Computed values

[PET-OMAD-S (machine-learned potential)] Mg-Sc-Pt-Au compound MgScPtAu in F-43m (remark: without LO-TO splitting): highest phonon wavenumber at q = 0 (without LO–TO splitting) = 271 cm^-1
[r²SCAN-L] Ti-Ag-Al compound Ti4AgAl3 in I4/mmm: DOS within ~0.2 eV of EF = 0.897 states/eV per atom